crystal & symmetry & case & theory & remark & result \\
\hline
pre-reaction complex of the gas-phase ligand exchange PtF6 + AlH3 → PtHF5 + AlH2F & - & triplet & ωB97M-V//ωB97X-D3(BJ) & not checked against measurements; strong spin-orbit coupling is left out & enthalpy at 298 K relative to the separated reactants -352.9 kJ/mol \\
gaseous Ge(OH)(hfac)⁺ & - & doublet, cation of: (hexafluoroacetylacetonato)(hydroxo)germanium & ωB97X-D3(BJ) & - & Hirshfeld charge on the Ge atom 0.73 e; Hirshfeld charge on the hydroxo ligand -0.02 e; Hirshfeld charge on the hexafluoroacetylacetonato ligand 0.29 e; Hirshfeld spin population on the Ge atom 0.64; Hirshfeld spin population on the hydroxo ligand 0.19; Hirshfeld spin population on the hexafluoroacetylacetonato ligand 0.17 \\
one F atom replacing one O atom in a-InGaZnO4 at a reduced density of 5.53 g/cm³ & - & at an O site originally bonded to Zn at 1.82 Å, Ga at 1.90 Å, In at 2.21 Å, In at 2.49 Å & DD-PBE0 & a learned potential made the glass; not checked against measurements; one site in one model; includes a lasting rearrangement of the glass & transition level below conduction band (+1/-1) 0.06 eV \\
alpha-quartz SiO2 & P3221 & interstitial Au, net spin 0 μB at charge +1 and 1 μB at charge 0 & HISS & one charge is never the lowest (negative U); from an extrapolated curve; such barriers missed their lab check, and real ones can be far lower & classical capture barrier from the configuration-coordinate curves (electron capture at charge +1) 0.12 eV \\
amorphous InGaZnO_x (In/Ga/Zn molar ratio 2/1/2) & - & metal atom (of those within 4 Å) whose 1s level changes most at an O vacancy (charge +2) & r2SCAN & such values missed their lab check, which had only other elements; a learned potential made the glass; some sites include a lasting rearrangement of the glass & size of the quadrupole coupling C_Q of ¹¹⁵In (mean over 9 sites where that is In) 318 MHz; size of the quadrupole coupling C_Q of ¹¹⁵In (lowest of 9 sites where that is In) 223 MHz; size of the quadrupole coupling C_Q of ¹¹⁵In (highest of 9 sites where that is In) 635 MHz; scatter (1σ) of the size of the quadrupole coupling C_Q of ¹¹⁵In (over 9 sites where that is In) 129 MHz; size of the quadrupole coupling C_Q of ¹¹⁵In (mean over the 3 sites where it's bonded to 4 O) 387 MHz; size of the quadrupole coupling C_Q of ¹¹⁵In (mean over the 4 sites where it's bonded to 5 O) 287 MHz \\
ZrO2 in the tetragonal P42/nmc phase with 6.25% titanium substitution on the cation sublattice & - & clamped to the polar phase's (111) plane at +3% biaxial strain, in its own lowest orientation, one quasi-random Zr30Ti2O64 cell & HSE06 on r2SCAN+rVV10 geometries & not checked against measurements; the tetragonal cell is distorted, and is tetragonal only on average & computed band gap (counting any defect levels) 5.1 eV \\
polar orthorhombic (Pca21) ZrO2 with Sc on 6.25% of the cation sites and compensating vacancies on 1.56% of the O sites & - & (111) film at +1% biaxial strain, one quasi-random Zr30Sc2O63 cell, uniform polarization reversal with oxygen crossing the cation planes, through Pbcm & r2SCAN & the same calculation in r2SCAN+rVV10 missed its lab check; real films switch at far lower fields & intrinsic coercive field from the path's steepest slope (forward) 15.9 MV/cm; intrinsic coercive field from the path's steepest slope (backward) 15.6 MV/cm \\
free-standing h-BN monolayer with an Cl adatom & - & - & HSE06 & not checked against measurements & formation energy when neutral (from Cl2 gas) 0.97 eV \\
aqueous [WO2(C6H4O2)(OH)(H2O)]⁻ & - & distorted octahedral, singlet, ligand bound by 2 phenolic O; ligand, in any protonation state: catecholate & ωB97M-V/SMD//B3LYP-D4 with no outer waters & - & lowest Wiberg bond order from W to the ligand's phenolic O 0.46; highest Wiberg bond order from W to the ligand's phenolic O 0.63; lowest Wiberg bond order from W to oxo 1.58; highest Wiberg bond order from W to oxo 1.60; Wiberg bond order from W to hydroxide 0.77; Wiberg bond order from W to water 0.14 \\
the gas-phase dissociative electron attachment e⁻ + LuOCl → LuO⁻ + Cl & - & - & B2GP-PLYP-D3(BJ)//ωB97X-D3(BJ) & not checked against measurements & thermochemical threshold energy at 0 K 2.84 eV \\
EtSH adsorbed on Si(111), with one Cl on each top Si atom & - & coverage 0.87 per nm², intact & r2SCAN+rVV10 & - & shortest nonbonded distance from adsorbate H to surface Cl 2.80 Å \\
C2H5* fragmentation step giving CH3* + CH2* on an Ir(111) slab & - & - & harmonic transition-state theory on r2SCAN+rVV10//rev-vdW-DF2 & the same calculation in rev-vdW-DF2 missed its lab check on barriers & log10 of the forward rate constant in s⁻¹ (200 °C) -1.3; log10 of the forward rate constant in s⁻¹ (300 °C) 1.2; log10 of the forward rate constant in s⁻¹ (400 °C) 3.0; log10 of the backward rate constant in s⁻¹ (300 °C, per site at unit coverages) 0.4 \\
L12 Al3Sc & - & W_{Sc} defect & RPBE & not checked against measurements & relaxation volume -10.7 Å³; slope of the formation energy with tensile biaxial strain in the (001) plane 87 meV/%; slope of the formation energy with tensile strain under uniaxial stress along [100] 36 meV/% \\
formation of the H⁺ fragment ion from gaseous WHF2⁺ by neutral loss of WF2 & - & - & ωB97M-V//ωB97X-D3(BJ) & not checked against measurements; a ground state's spin is unsure & dissociation energy at 0 K 7.65 eV \\
beta-N4Si3 & - & Cr_{Si} defect, neutral, 2 unpaired electrons, 1e20 defects/cm³ & PBEsol (partly with r2SCAN force constants) + T-matrix and Boltzmann transport & the same calculation in r2SCAN missed its lab check; leaves out scattering by the defect's spin or reorientation; this method makes the pure crystal's conductivity far too high & lattice thermal conductivity at 300 K (perpendicular to c) 66.8 W/(m K); lattice thermal conductivity at 300 K (along c) 125 W/(m K) \\
wurtzite Al0.67Sc0.33N carrying Si on the cation sublattice at 2.08% site occupancy and C on the anion sublattice at 2.08% site occupancy & - & stress-free, one quasi-random Al31Sc16SiCN47 cell & r2SCAN+rVV10 & - & volume per cation site 22.99 Å³; c/a ratio 1.527; mean internal parameter u 0.3962 \\
amorphous Si44N62H26 (a model of SiN:H at 20 at.% H concentration) & - & reaction Si-H + H2O → Si-OH + H2 of one molecule with one Si-H bond, at one 1.49 Å bond picked for a low transition state, with the attacked Si bonded to 1 H and 3 N, and the leaving H to 1 Si, before the molecule comes & r2SCAN+rVV10 & the glass is a bond-switching model & Bader charge of the attacked Si 3.00 e; Bader charge of the leaving H -0.69 e \\
Si0.5Ge0.5(100)-(2×1):H (1 H per dimer atom) & - & reaction Ge-H* + SiH4 → Ge-SiH3* + H2, 1.22 nm² cell & r2SCAN+rVV10 & not checked against measurements; one random arrangement of the alloy & reaction energy (from the separated reactants to the adsorbed products) -0.31 eV; reaction energy (from the separated reactants to the separated products) -0.29 eV; desorption energy of the gaseous product 0.02 eV \\
wurtzite AlN co-doped with Mg (25% of cation sites) and Hf (25% of cation sites) & - & stress-free, one quasi-random Al24Mg12Hf12N48 cell & r2SCAN+rVV10 & not checked against measurements & lattice constant a 3.319 Å; lattice constant c 4.993 Å \\
aqueous-phase ligand exchange between [Hf(OH)4(H2O)2] and C3H6O3 yielding [Hf(C3H4O3)(OH)2(H2O)3] + H2O & - & ligand, in any protonation state: L-lactate & r2SCAN-D4/SMD//B3LYP-D4 with 12 explicit outer waters & not checked against measurements, and ωB97M-V/SMD's mean absolute error on binding constants is 1.8 log units & log10 of the equilibrium constant at 25 °C 8.9 \\
amorphous Al2O3 with 7.2 OH per nm² & - & inhibitor layer of tris(dimethylamino)(methyl)silane (bound by SiMe(NMe2)3 + H* → SiC5H15N2* + C2H7N), 1.11 nm² cell, 0.9 molecules per nm² & r2SCAN+rVV10 & one patch of a glass that a learned potential made; the slab has a lower form & mean length of the Si-O bonds to the surface 1.60 Å; mean Bader charge of a molecule's largest adsorbed fragment 0.90 e; change in the cell's dipole moment from the uninhibited surface (positive if its positive end points outward) 0.22 e Å \\
free pair of neutral chromium and lead atoms & - & lowest electronic state found, classical scattering by the repulsive part of the potential, by centre-of-mass energy & scalar-relativistic ωB97M-V & not checked against measurements & momentum-transfer cross section (at 100 eV) 4.94 Å²; momentum-transfer cross section (at 300 eV) 3.03 Å²; momentum-transfer cross section (at 1000 eV) 1.65 Å²; momentum-transfer cross section (at 3000 eV) 0.895 Å² \\
reaction Mo(C6H6)2* → Mo(cyclo[CCHCHCHCHCH])(C6H6)* + H* on Mo(110) & - & - & r2SCAN+rVV10//rev-vdW-DF2 & the same calculation in rev-vdW-DF2 missed its lab check & activation barrier from the adsorbed reactant 0.72 eV; energy of the transition state relative to the gas-phase reactant -1.56 eV \\
H interstitial near the o-Hf0.5Zr0.5O2(100)/a-SiO2 interface & - & 4.1 Å into the orthorhombic Hf0.5Zr0.5O2 from interface 2, bonded to 1 O at charge +1, bonded to 1 Hf + 2 Zr at charge -1 & HSE06 & one site in one model; shallow levels aren't counted; its depth differs with its charge & stable charge with the Fermi level at the VBM of orthorhombic Hf0.5Zr0.5O2 1 e; stable charge with the Fermi level at the CBM of orthorhombic Hf0.5Zr0.5O2 -1 e \\